r²SCAN gives Bi-doped Si3Ge (P-4m2, 2.08% of Si sites substituted, 7.5×10²⁰ cm⁻³) (ordered alloy, periodic array of neutral dopants, site beside 2 Si and 2 Ge, at the undoped r2SCAN lattice, site symmetry mm2, no spin-orbit coupling) (remark: not checked against measurements; another form is close in energy, and other methods may prefer it) an energy of the conduction valley at 0.33 of the way from Γ to Z relative to the band edge (undoped host) of 0.189 eV and a change on doping in the energy of the conduction valley at 0.33 of the way from Γ to Z relative to the band edge of -0.049 eV.
r²SCAN gives Si3Ge (P-4m2) with Sn on 2.08% of the Si sites (7.5×10²⁰ cm⁻³) (ordered alloy, periodic array of neutral dopants, site beside 2 Si and 2 Ge, at the undoped r2SCAN lattice, site symmetry mm2, no spin-orbit coupling) (remark: not checked against measurements; another form is close in energy, and other methods may prefer it) an energy of the conduction valley at 0.33 of the way from Γ to Z relative to the band edge (undoped host) of 0.189 eV and a change on doping in the energy of the conduction valley at 0.33 of the way from Γ to Z relative to the band edge of -0.003 eV.
r²SCAN gives Sb-doped Si3Ge (P-4m2, 6.25% of Ge sites substituted, 7.5×10²⁰ cm⁻³) (ordered alloy supercell, periodic charge-neutral doping, pristine r2SCAN lattice constants, SOC not included) (remark: not checked against measurements) an energy of the conduction valley at 0.33 of the way from Γ to Z relative to the band edge (undoped host) of 0.189 eV and a change on doping in the energy of the conduction valley at 0.33 of the way from Γ to Z relative to the band edge of 0.051 eV.
r²SCAN gives heavily boron-doped Si3Ge (P-4m2) with 12.5% germanium-site substitution (1.5×10²¹ cm⁻³) (ordered alloy supercell, periodic charge-neutral doping, pristine r2SCAN lattice constants, SOC not included) (remark: not checked against measurements) an energy of the conduction valley at 0.33 of the way from Γ to Z relative to the band edge (undoped host) of 0.189 eV and a change on doping in the energy of the conduction valley at 0.33 of the way from Γ to Z relative to the band edge of -0.026 eV.